DFT results

With harmonic transition-state theory on RPBE//rev-vdW-DF2, we obtain for the Langmuir–Hinshelwood step Si2H6* + F* → SiH3SiH2* + HF* on the (110) surface of Mo precovered with 10.7 F per nm² (cell cross-section 1.12 nm^2) (remark: an adsorbed state may be short-lived; the layer rearranges into a higher form than its reference, and a lower one may exist; the layer has a lower arrangement that the search missed) a log10 of the backward rate constant in s⁻¹ (300 °C, per site at unit coverages) of -5.0.